| compound | case | functional | remark | result |
|---|---|---|---|---|
| C in place of N at the interface of Al0.25Ga0.75N on GaN(0001) | 2.85×10¹⁴ per cm² | r2SCAN | - | energy at the N site in bulk GaN relative to the main interface site 0.01 eV; energy at the N site in the sixth atomic layer of GaN relative to the main interface site 0.01 eV; site energy w.r.t. the main interface site (substituting for N, 4th GaN atomic layer) 0.00 eV; energy for N-site substitution in the second GaN atomic layer with respect to the main interfacial site 0.01 eV; energy on the N site in the first atomic layer of Al0.25Ga0.75N relative to the main interface site 0.08 eV; energy at the N site in bulk Al0.25Ga0.75N relative to the main interface site 0.35 eV |
| Cd_Ga or Cd_In at the In0.25Ga0.75N/GaN(0001) interface | 2.85·10¹⁴ at./cm² | r2SCAN | a nearly equal site gives another shift | energy at the Ga site in bulk GaN relative to the main interface site 0.22 eV; energy on the Ga site in the fifth atomic layer of GaN relative to the main interface site 0.21 eV; relative energy ΔE at the substitutional Ga site in the third atomic layer of GaN (main interface site taken as zero) 0.17 eV; energy on the Ga site in the first atomic layer of GaN relative to the main interface site 0.02 eV; energy for Ga-site substitution in the second In0.25Ga0.75N atomic layer with respect to the main interfacial site 0.19 eV; energy for In-site substitution in the second In0.25Ga0.75N atomic layer with respect to the main interfacial site 0.00 eV |
| gallium impurity on the Si site at the 4H-SiC(0001)/Ti3SiC2(0001) interface | 3.05·10¹⁴ at./cm² | r2SCAN | a lone dopant may differ; an idealized interface; this method failed its lab check on Si and Ge | substitutional site energy on the Si site in the interior of 4H-SiC, relative to the main interface site 1.07 eV; E(Si site, 5th atomic layer of 4H-SiC) − E(main interface site) 0.74 eV; E(Si site, 3rd atomic layer of 4H-SiC) − E(main interface site) 0.28 eV; ΔE for Si-site substitution in atomic layer 1 of 4H-SiC, referenced to the main interface site 0.00 eV; energy at the Si site in bulk Ti3SiC2 relative to the main interface site -1.24 eV |
| Li_i at the Si0.5Ge0.5/Si(110) heterointerface | 1.19·10¹⁴ at./cm² | r2SCAN | the alloy is an ordered stand-in | energy of an interstitial in bulk Si relative to the main interface site 0.08 eV; energy at an interstitial site in the interface with respect to the main interfacial site 0.00 eV; energy change on moving from the main interface site to an interstitial site in the interior of Si0.5Ge0.5 -0.01 eV |